compound	space group	functional	remark	energy of formation [eV per atom]
La2Ag2SbP	P-6m2	revTPSS	doubtful: it includes the strain energy of another functional's geometry	-0.8
Ag1 Ni1 Sb2	P-3m1, #164	hybrid DFT (HSE06)	doubtful: it includes the strain energy of another functional's geometry	-0.2
Ca1 H1 In1 Si1	P3m1, #156	PET-MAD-S 1.6 (machine-learned potential)	-	-0.3
orthorhombic Cd2SnO4	-	DFT (LDA)	-	-1.5
Ni2 Ru1 W1	I-4m2, #119	RPA@r2SCAN	-	0.0
B6 Ga1 Mn2	R-3m, #166	r2SCAN+rVV10	-	0.0
Mg3 Pd1 Si2 Y3	P-62m, #189	optB86b-vdW	-	-0.7
Ge4 Pt4 S1 Te3	R3, #146	DFT (PBEsol)	-	-0.5
Sc2 Te3	C2/c, #15	PET-OMAD-S (machine-learned potential)	-	-1.2
As4 Cu1 Ta2	P-4m2, #115	DFT (r2SCAN)	-	-0.1
Mg1 Se6 Zn5	P3m1, #156	PET-OMAD-S (machine-learned potential)	-	-0.8
C3 Hf2 N1 V2	Pmmm, #47	r2SCAN+SOC	doubtful: it includes the strain energy of another functional's geometry	-0.9